Calculated properties

When Sn replacing B (Sn_B) (site 3 of 5) in B5AlSb6 [P3m1] (substituted fraction x = 1/20) is calculated with r2SCAN (remark: doubtful), the near-Fermi-level density of states (DOS, window half-width ≈ 0.4 eV) is 0.125 states/eV per atom.

We ran LDA on ordered PtGe0.5Si0.5 [Pmc2_1] (biaxially strained by +1% in the ordered crystal's own (001) plane) and found that its near-Fermi-level density of states (DOS, window half-width ≈ 0.4 eV) is 0.264 states/eV per atom.